HSE06 ΔSCF on r2SCAN+rVV10 geometries run on a-Si3N4 whose surface holds 4.3 F and 4.3 NH per nm², Cl atom (bonded to Zr; one of 4 alike) of intact adsorbed ZrCl4, surface concentration Γ = 0.86 nm⁻² (remark: its lab check passed, but had no case like this; one small patch, and a learned potential made the glass; the surface is metastable, as it has a lower form) finished: E_B(Cl 2p3/2) (adsorbate-free surface E_vac = 0, calibrated to one experimental line) = 203.89 eV
LAK on r2SCAN geometries run on amorphous indium gallium oxide with an atomic In:Ga ratio of 3:1, O atom (bonded to 3 In and 1 Ga; 3.34 Å from the defect) at an O vacancy with one H 2.6 Å away (charge -1; as H on metal; the missing O was bonded to 3 In; the metals nearest to the vacant site are In at 1.6 Å, In at 2.2 Å, In at 2.5 Å, In at 2.8 Å and Ga at 3.0 Å) (remark: such values missed their lab check; a learned potential made the glass; it may ionize in a larger cell; metals trap two of the electrons, and in HSE06 such forms are almost never as stable as charge +1) finished: NQCC C_Q for ¹⁷O = 1.20 MHz
PBEsol on HSE06 geometries run on monoclinic HfO2, Nb_Hf–V_O center, charge 0, spin 1/2, on the O site with 4 Hf at a mean 2.20 Å, about C1 symmetry, nucleus: Hf with 6 O at 2.03 to 2.24 Å, 3.41 Å from the atom with the most spin finished: Voronoi spin population of the atom = 0.015 electrons
r2SCAN ΔSCF run on alpha-Al2O3, C_O–Zr_Al center, charge +1, atom: Zr with 5 O at 1.98 to 2.22 Å and 1 C at 2.16 Å, part of the defect (remark: such values missed their lab check, which had only other elements) finished: Zr 3d BE shift referenced to the zirconium-on-aluminum defect with charge +1 = -1.15 eV, Zr 3d initial-state CLS vs. Zr_Al (q = +1) = -0.82 eV, core-hole screening contribution to the Zr 3d binding-energy shift with respect to substitutional Zr_Al with charge +1 = -0.33 eV
rev-vdW-DF2 on r2SCAN+rVV10 geometries run on vitreous Ga2O3, one Ar atom (remark: not checked against measurements; a learned potential made the glass; in some cells a lower path may be missing, or the top is approximate, as no saddle converged, or one of the path's saddles is unconfirmed, so the barrier may be too low, or what the saddle joins is unconfirmed) finished: energy barrier for permeation from the gas phase to the highest saddle point on the most favourable path through the glass, median across 5 simulation cells = 4.16 eV, median of E_TS − E_min for diffusion over 5 cells (TS: highest point of the easiest path through the glass, min: lowest-energy site) = 3.34 eV
DFT (r2SCAN) run on cubic Sc2O3, Al_Sc–F_O center, -1 charge state, on the 6-fold coordinated Sc site (Sc–O = 2.12 Å) (remark: such values missed their lab check) finished: initial-state O 1s core-level binding energy shift relative to the pristine crystal for an atom 3.4 Å from the defect center (higher value of 2 inequivalent site types at that distance) = -0.09 eV, initial-state O 1s core-level shift ΔE_B with respect to the perfect crystal for the atom at 3.6 Å from the defect centre = -0.06 eV, initial-state O 1s core-level shift ΔE_B with respect to the perfect crystal for the atom at 4.6 Å from the defect centre = -0.35 eV, initial-state O 1s core-level shift ΔE_B with respect to the perfect crystal for the atom at 4.8 Å from the defect centre = -0.34 eV
RPBE//rev-vdW-DF2 run on SiH3N(CH3)2 adsorbed on Si-terminated C54-TiSi2(111) precovered with 17.6 Ti per nm², 1.36 nm² cell (remark: the same calculation in rev-vdW-DF2 missed its lab check on clean surfaces; the program warned about an electronic state; an adsorbed state may be short-lived; it may split as it lands) finished: ΔE_ads (negative for stable adsorption) = -1.52 eV
PBEsol ΔSCF on HSE06 geometries run on bilayer of a-Al2O3 on top of a-InGaZnO4, Zn atom (bonded to 1 H at 1.63 Å and 3 O at 1.97 to 2.03 Å; bonded to the added H; 5.9 Å into the amorphous InGaZnO4 from the interface) at an O vacancy with added 2 H (charge +2; 6.8 Å into the amorphous InGaZnO4 from the interface) in a stack (remark: atoms' shifts narrowly missed their lab check; one small model of the interface; includes a wider rearrangement of the stack; atoms move off their sites) finished: Zn 2p CLS vs. mean BE inside defect-free a-InGaZnO4 = 0.72 eV, Zn 2p binding energy shift due to initial-state effects, relative to the line averaged over the interior of the amorphous InGaZnO4 before the defect is introduced = 1.05 eV, Zn 2p binding energy shift arising from final-state effects, relative to the average line inside the amorphous InGaZnO4 in the absence of the defect = -0.33 eV
one-shot HSE06 on r2SCAN+rVV10 orbitals and geometries run on freestanding (101)-oriented monoclinic ZrO2 (P21/c) thin film with a thickness of 8 cation layers, H2O coverage of 2 per 42 Å² on each side (remark: this method missed its lab check; sensitive to the arrangement of H; the k-mesh can miss a band edge) finished: average bulk-referenced IP of the two surfaces = 7.86 eV
PBEsol ΔSCF on r2SCAN+rVV10 geometries run on adsorbate-free Mo(110), surface Mo atom (bonded to 10 Mo, and to C and Ru of the adsorbate; level with the adsorbate-free surface's top heavy atom) beside intact adsorbed (2,4-dimethylpentadienyl)(ethylcyclopentadienyl)ruthenium, surface concentration Γ = 0.89 nm⁻² (remark: its lab check passed, but had no case like this; partly dissociated, with a bond stretched by over 18%) finished: E_B(Mo 3d5/2) (E_F = 0, calibrated to one experimental line) = 227.79 eV, Mo 3d5/2 binding energy shift relative to the substrate peak = -0.11 eV
PBEsol ΔSCF on r2SCAN+rVV10 geometries run on bare θ-TaN(0001), ending in Ta, N atom (in C4H12NSi; bonded to 2 C and Si, and to Ta of the surface) of reacted SiMe2(NMe2)2 (split into C4H12NSi (on Ta) and C2H6N (on Ta)), surface concentration Γ = 1.12 nm⁻² (remark: not checked against measurements; the surface is metastable, as it has a lower form; other products may be lower) finished: work-function-corrected N 1s BE shift (adsorbate-free surface Φ added) relative to N bonded to 2 C and Si in gas-phase Me2Si(NMe2)2 = 0.56 eV
r2SCAN-D4//ωB97X-D3(BJ) run on Ta(NH2)Br4 + NH3 → Ta(NH2)2Br3 + HBr (gas-phase protonolysis) (remark: the same calculation in ωB97M-V missed its lab check on activation energies) finished: relative enthalpy ΔH of the singlet TS in step 2 of 2 at 298 K (separated reactants as zero) = 14.0 kJ/mol
DD-PBE0 on HSE06 geometries run on bixbyite In2O3 (Ia-3), N on O's site next to a vacancy of In, charge 0, spin 1, on the In site with 6 O at a mean 2.19 Å, about C1 symmetry finished: total net spin on indium atoms = 0.08 electrons, total net spin on nitrogen atoms = 1.20 electrons, total net spin on oxygen atoms = 0.71 electrons
PBEsol ΔSCF on HSE06 geometries run on bilayer of a-HfO2 on top of a-In3GaZn2O8, O atom (bonded to 1 H at 1.01 Å, 1 Zn at 1.99 Å and 2 In at 2.21 to 2.29 Å; bonded to the added H; 4.0 Å into the amorphous In3GaZn2O8 from the interface) at interstitial H (charge +1; 3.2 Å into the amorphous In3GaZn2O8 from the interface) in a stack (remark: atoms' shifts narrowly missed their lab check; one small model of the interface) finished: O 1s core-level shift (CLS) referenced to the same atom in the defect-free cell = 1.76 eV, initial-state contribution to the O 1s core-level shift relative to the same atom without the defect = 1.13 eV, final-state term of ΔE_B(O 1s) relative to the same atom in the defect-free model = 0.63 eV
rev-vdW-DF2 run on SiH3SiH2 adsorbed on Si-terminated tetragonal WSi2(112) precovered with 12.9 O per nm², 1.24 nm² cell (remark: this method missed its lab check on clean surfaces; the surface itself rearranges; may include a further rebuilding of the surface) finished: ΔE_form (ref. SiH4(g) and H2(g)) = -0.27 eV, adsorption energy difference from the bare surface (positive if weaker) = 0.69 eV
rev-vdW-DF2 run on the reaction HfI4* + H* → HfI3* + HI* on Hf/N-terminated HfN(100) (remark: freeing the products takes more than this barrier; a reactant or product has no intact minimum) finished: r(Hf···I) of the scissile bond in the transition structure = 4.86 angstrom, I-H bond length in the transition state (forming bond) = 1.79 angstrom, magnitude of the imaginary vibrational wavenumber at the saddle point, slab kept rigid = 84 cm⁻¹, net charge on the adsorbate at the saddle point (Bader partitioning) = -0.90 e, ZPE(TS) − ZPE(reactant state) = -0.06 eV
hybrid DFT (HSE06) run on tetragonal SrTiO3, Ir_Ti, charge 0, spin 1/2, about C1 symmetry, nucleus: Ti with 6 O at 1.88 to 2.03 Å, 3.91 Å from the atom with the most spin, mean of 2 alike (remark: hardly checked against measurements for such a metal; some of the distortion may be the host's own) finished: ⁴⁷Ti Fermi contact term a_iso = 0.87 MHz, A_dip(⁴⁷Ti) (A∥ = A_iso + 2A_dip) = 0.09 MHz
hybrid DFT (HSE06) run on a Si vacancy near the interface of HfO2/SiO2 on Si(110), 6.5 Å into the Si from interface 4, the lower (110) face of Si against SiO2, at a site bonded to 4 Si (remark: one site in one model; shallow levels aren't counted; a nearby site is lower; a lower state of another sort isn't counted) finished: stable defect charge at E_F − E_V = 0, with E_V that of Si = 1 e, q at E_F = E_CBM of Si = -2 e
DFT-PBEsol run on Co (P63/mmc), [-12-10]-oriented step edge, as found on vicinal surfaces inclined toward (0001), on the (10-11) face, (30-34) vicinal slab, no reconstruction, step height 1 layer, terrace width 14.5 Å, short first interlayer spacing on the terrace, lowest-energy step-edge termination (PBEsol), minimum coordination number 7 at Co, evaluated at the Co site of coordination number 7 within 2.92 Å finished: outward relaxation perpendicular to the vicinal surface relative to the bulk-terminated position = -0.10 angstrom, mean bond strain with respect to the bulk crystal = -1.9 %, mean energy of the filled d states (E_F set to zero) = -2.03 eV, local magnetic moment = 1.83 Bohr magnetons
LDA on r2SCAN+rVV10 geometries run on polar Pca2_1 Hf0.5Zr0.5O2(001) slab between the (0001) faces of two ruthenium electrodes shorted together, 8 cation planes thick, ordered alloy, hcp Ru strained to fit the film, abrupt single-domain model, polarization counted from cubic fluorite, polarized from bottom to top, with one O moved from the film's outermost layer into the electrode at the bottom interface, one per 79 Å², neutral cell (remark: the same calculation in r2SCAN+rVV10 missed its lab check; the electrode is strained by up to 5.9%) finished: total-energy change for uptake of that oxygen atom by the electrode = 3.77 eV
HISS run on rutile SnO2 (P42/mnm), P on O's site, net spin 1 μB at charge +4 and 0 μB at charge +3 (remark: it has rearranged away from the named sites; one charge is never the lowest (negative U); the same atoms are lower as another defect; an unsure charge correction; such barriers missed their lab check, and real ones can be far lower) finished: classical hole trapping barrier from configuration-coordinate potential energy curves, defect charge +3 before capture = 1.78 eV
RPBE run on O diffusion along the Σ13 (320)[001] symmetric tilt grain boundary in fcc Cu (remark: the same calculation in r2SCAN missed its lab check) finished: ΔE_seg (reference: most stable solute site in bulk Cu, negative = segregation favored) = -0.95 eV
ωB97X-D3(BJ) run on formation of MoH(C6H6)(CH3)(CO)2 from Mo(C6H6)(CO)2 and CH4 by gas-phase oxidative addition finished: q_Hirshfeld(Mo) in the first reactant = 0.32 e, second reactant's reacting C–H bond length = 1.10 angstrom, second-reactant Mayer bond order for the C–H bond that undergoes reaction = 1.00, Hirshfeld partial charge on the C atom of the second reactant = -0.17 e
DD-r2SCAN run on alpha-quartz SiO2 (P3221), As_Si–S_O center, most favourable atomic arrangement for each defect charge (remark: not checked against measurements) finished: lowest of the three principal elastic dipole components, charge +1, Fermi level pinned to the VBM (positive = lattice dilation) = -0.5 eV, middle principal elastic dipole moment at charge +1, Fermi level at VBM (sign convention: positive expands the crystal) = 2.1 eV, maximum principal elastic dipole, charge +1, E_F − E_VBM = 0 (positive for expansion) = 8.7 eV
PBEsol ΔSCF on r2SCAN geometries run on rhombohedral perovskite LaAlO3, Si_Al–V_O center, charge +1, atom: O with 1 Si at 1.83 Å, 1 Al at 1.99 Å and 4 La at 2.58 to 2.80 Å, 1.8 Å from the defect (remark: such values missed their lab check) finished: O 1s binding energy shift with respect to the pristine bulk = 0.39 eV
r2SCAN on HSE06 geometries run on AlN, Hf_Al–V_N center, charge -1, spin 1/2, about C1 symmetry, nucleus: Al with 3 N at 1.93 to 1.96 Å, 2.84 Å from the atom with the most spin (remark: the isotropic part lacks core polarization) finished: isotropic hyperfine parameter a for ²⁷Al = 194 MHz, ²⁷Al dipolar hyperfine coupling b (A_∥ = a_iso + 2b) = 14.9 MHz
DFT (LDA) run on polar orthorhombic (Pca21) Hf0.25Zr0.75O2 with Ca on 3.12% of the cation sites and compensating vacancies on 1.56% of the O sites, stress-free, one Zr24Hf7CaO63 SQS, homogeneous ferroelectric reversal along the tetragonal-mediated path (remark: not checked against measurements) finished: polarisation switching barrier = 33.2 meV per formula unit, total energy change on polarization reversal with the dopant configuration frozen = 14.8 meV per formula unit, spontaneous polarisation along c, taken as half the switched charge = 51.1 μC cm⁻²
transition-state theory on ωB97M-V//r2SCAN+rVV10 run on hydroxylated anatase TiO2(001) with 4.7 terminal OH/nm², reaction O-H* + Si2Cl6 → O-Si(SiCl3)Cl2* + HCl (first ligand exchange; SiCl3 = trichlorosilyl), 1.28 nm² simulation cell (remark: r2SCAN+rVV10 missed its lab check on barriers; other bonds change too; the saddle may be that of another motion) finished: lg(r/s⁻¹) per free surface site, gas → TS, 1 Torr, 100 °C = 1.3, lg(r/s⁻¹) per free surface site, gas → TS, 1 Torr, 200 °C = 1.0, lg(r/s⁻¹) per free surface site, gas → TS, 1 Torr, 300 °C = 0.8, lg(r/s⁻¹) per free surface site, gas → TS, 1 Torr, 400 °C = 0.6, log₁₀ of the first-order rate constant for crossing the barrier from an intermediate, in s⁻¹, at 100 °C = 6.1, log₁₀ of the first-order rate constant for crossing the barrier from an intermediate, in s⁻¹, at 200 °C = 7.6
DD-PBE0 on HSE06 geometries run on InGaZnO4 (P2/m), N_i, Ga and Zn ordered in rows, charge 0, spin 1/2, about Cs symmetry, nucleus: N with 1 O at 1.34 Å, 1 Ga at 1.91 Å and 1 In at 2.18 Å, part of the defect and with the most spin finished: isotropic hyperfine parameter A_iso of ¹⁴N = 29.7 MHz, dipolar hyperfine coupling T of ¹⁴N (A∥ = A_iso + 2T) = 38.4 MHz, e²Qq/h (¹⁴N) = -5.12 MHz, Voronoi spin population of the atom = 0.748 electrons
G0W0@ωB97X-D3(BJ)//ωB97X-D3(BJ) run on gaseous ZrMeCl2, name: dichloro(methyl)zirconium (remark: not checked against measurements) finished: ionisation energy of occupied level 1, counted from the highest, degenerate levels grouped = 7.7 eV, ionisation energy of occupied level 2, counted from the highest, degenerate levels grouped = 10.3 eV, ionisation energy of occupied level 3, counted from the highest, degenerate levels grouped = 12.0 eV, ionisation energy of occupied level 4, counted from the highest, degenerate levels grouped = 12.2 eV, ionisation energy of occupied level 5, counted from the highest, degenerate levels grouped = 12.6 eV, ionisation energy of occupied level 6, counted from the highest, degenerate levels grouped = 13.3 eV
optB88-vdW//rev-vdW-DF2 run on reaction Mo((CH3)3CN)2(N(CH3)2)2* → Mo((CH3)3CN)2(N(CH3)2)* + N(CH3)2* on Si-terminated tetragonal MoSi2(112) precovered with 4.8 Cl per nm², periodic surface cell of 1.65 square nanometres (remark: the same calculation in rev-vdW-DF2 missed its lab check on clean surfaces' barriers; the surface itself rearranges; the layer rearranges into a higher form than its reference, and a lower one may exist) finished: E_TS − E_IS, with the adsorbed reactant as initial state = 1.14 eV
DFT-PBEsol run on Ti_Hf substitutional defect in an Ru(0001)/amorphous HfO2/Ru(0001) metal-insulator-metal stack, 2.8 Å from the outermost atomic plane of the electrode at interface 1, coordinated by 5 O and 3 Ru, 10.5×10¹³ cm⁻² (remark: one site in one model; includes a wider rearrangement of the stack; another form of the defect shifts it differently; only its sign was checked against measurements) finished: Δφ_bn (positive if EWF rises) = 0.14 eV